{"formula": "the gas-phase dissociative ionization e⁻ + La(SiMe3)Cl2 → LaCl2⁺ + SiMe3 + 2 e⁻", "xc": "r2SCAN-D4//ωB97X-D3(BJ)", "remark": "not checked against measurements", "0 K thermochemical limit for the reaction [eV]": 8.07}
{"formula": "thermal ALD of Ir on Ir(100) from Ir(hfac)(CO)2, then O2", "case": "doses: 10 Pa for 2 s then 100 Pa for 10 s, with 5 s purges, hfac: hexafluoroacetylacetonate", "xc": "a mean-field microkinetic model on optB88-vdW//rev-vdW-DF2 (worse than guessing on published processes)", "remark": "this model missed its lab check; the model has no sink for the precursor's carbon, so any that stays limits growth; no growth of Ir, with solid IrO2 favoured; that may be false, as this functional puts deposition too far uphill", "net Ir loading per cycle at T = 100 °C [atoms/nm²]": 0.00, "net Ir loading per cycle at T = 200 °C [atoms/nm²]": 0.00, "net Ir loading per cycle at T = 300 °C [atoms/nm²]": -0.0067}